Crystal; Space group; System; Functional; Result
B2 PdIn; -; wavelength: 800, thickness: 10; PBEsol; "chroma C* 3; share of sunlight that a flat surface absorbs 32 %; share of daylight that a film 10 nm thick passes 41 %; width of the hyperbolic range of photon energy 0.00 eV"
KPd₂Cd₂; No. 139; wavelength: 633, thickness: 10; r²SCAN; "chroma C* 10; share of sunlight that a flat surface absorbs 36 %; transmittance of daylight through a film 10 nm thick 41 %; width of the hyperbolic range of photon energy 0.00 eV; contrast of the reflectance between polarisations at 633 nm 2 points"
Mg₂PtCu; No. 225; wavelength: 532, thickness: 10; PBEsol; "chroma C* 4; share of sunlight that a flat surface absorbs 22 %; transmittance of daylight through a film 10 nm thick 29 %; width of the hyperbolic range of photon energy 0.00 eV; contrast of the reflectance between polarisations at 532 nm 0 points"
NbW₂Al; No. 131; wavelength: 633, thickness: 10; PBEsol; "chroma C* 2; share of sunlight that a flat surface absorbs 39 %; transmittance of daylight through a film 10 nm thick 17 %; width of the hyperbolic range of photon energy 0.00 eV; contrast of the reflectance between polarisations at 633 nm 0 points; mean absorption of a small sphere in water from 400 to 700 nm 9.7 μm² per μm³"
Ca₂PdIn; No. 225; wavelength: 633, thickness: 10; PBE; "chroma C* 11; share of sunlight that a flat surface absorbs 34 %; transmittance of daylight through a film 10 nm thick 52 %; width of the hyperbolic range of photon energy 0.00 eV; contrast of the reflectance between polarisations at 633 nm 0 points"
MgRhH2; P4/mmm; wavelength: 633, thickness: 10; r2SCAN+rVV10; "chroma C* 13; share of sunlight that a flat surface absorbs 39 %; transmittance of daylight through a film 10 nm thick 48 %; width of the hyperbolic range of photon energy 0.00 eV; contrast of the reflectance between polarisations at 633 nm 23 points"
Hg₃TaS₂; No. 160; wavelength: 633, thickness: 10; r²SCAN; "chroma C* 2; share of sunlight that a flat surface absorbs 53 %; share of daylight that a film 10 nm thick passes 36 %; width of the hyperbolic range of photon energy 0.00 eV"
PtAlSi; No. 216; wavelength: 633, thickness: 10; PBE; "chroma C* 13; share of sunlight that a flat surface absorbs 37 %; share of daylight that a film 10 nm thick passes 58 %; width of the hyperbolic range of photon energy 0.00 eV"